First-principles data

- wurtzite GaN (#186), Cu replacing Ga, neutral charge state, spin magnetic moment 2 μB: DFT-PBEsol (remark: its small supercell probably lowers the symmetry; rough, as its electronic state depends on the k-points; sensitive to a small gap between the defect's levels) Cu–N bond-stretching force constant (2 nearest N neighbours) 4.8 eV/Å², Cu–N stretching force constant for the 3rd nearest N atom 4.5 eV/Å², spring constant along the line from copper to the 4th closest nitrogen atom 4.1 eV/Å²